Computed values

compound	space group	system	method	atomic volume [Å^3/atom]
ordered W0.75Mo0.25S2	Imm2	at 2 GPa	DFT (LDA)	16.4